At the DFT (PBEsol) level, a neutral ytterbium vacancy in YbCuSb (space group P63/mmc, hexagonal) (24-atom cell, chemical potentials of the pure elements) shows an E_form of 2.52 eV.
According to PET-OMAD-S (machine-learned potential), RbLiCdSe2 (space group I-4m2) has a bulk modulus of 24 GPa.
According to HSE06 hybrid DFT, Cu5SbAs2Se8 (space group P1, triclinic) (middle dopant pair) (remark: doubtful: it includes the strain energy of another functional's geometry) has an E_int of the pair (< 0 for attraction) of -1.506 eV.
At the r2SCAN meta-GGA level, Si substituting for Ga (next to 3 As and 1 P) in Ga3Al3P2As4 (space group Pmm2) (1 in 6) shows a substitution energy of 1.79 eV.
According to r2SCAN meta-GGA, tantalum replacing scandium (14-fold site) in Mg5Sc3 (space group Cmmm, orthorhombic) (1 out of 12) has a substitution energy of 1.71 eV.
According to r2SCAN meta-GGA, a (110)-oriented Al2NP surface (space group Pmc21, orthorhombic) (15.1 Å thick film) has an ionization potential (IP) of 5.38 eV.
At the HSEsol level, cobalt replacing nickel in MoPtNi4 (space group F-43m, cubic) (1 out of 16) shows a density of states within about 0.4 eV of the Fermi energy of 0.535 states/eV per atom.
At the DFT-LDA level, a (0001)-oriented Sc4Pt2Ag surface (space group R-3m, rhombohedral) (22.2 Å thick film) (remark: doubtful: it includes the strain energy of another functional's geometry) shows a surface energy γ of 1.35 J/m2.